Simulation summary

1. α-cristobalite SiO2(101) surface with 4.9 single silanol groups per nm², band of the Si-O stretch of OH bonded to Hf and Si (one mode per cell) at the reacting site after the step Hf-O-H* + AlMe3 → Hf-O-AlMe2* + CH4 (earlier: HfCl4 binds at O-H and loses Cl as HCl, then H2O replaces the grafted group's Cl with OH, releasing HCl (three times)), 1.6 nm² cell: PBEsol (remark: not checked against measurements; the product may have lower forms; rough, from few k-points) total in-plane IR intensity per cell (both components added) 300 km/mol